Computed values

When RhAlSi [Pnma] is calculated with DFT (r2SCAN), the volume is 14.4 Å³ per atom.

We ran DFT (r2SCAN) on ZnAl [P4/mmm] and found that its energy of formation is 0.03 eV per atom.

When Rb<sub>2</sub>ZrO<sub>2</sub>S [Cmcm] is calculated with DFT (r2SCAN), the volume is 23.3 Å³ per atom.

We ran r2SCAN+rVV10 on BeCN<sub>2</sub> [Pbcm] and found that its energy of formation is -0.63 eV per atom.